Calculated properties

## Ca15ScBO48Se15 (P1), (100) surface plane
DFT (r2SCAN) results
γ_surf: 0.24 J/m^2

## CuScNb7TcO21 (P1), (01-1) surface
DFT (r2SCAN) results
γ_surf: 1.02 J/m^2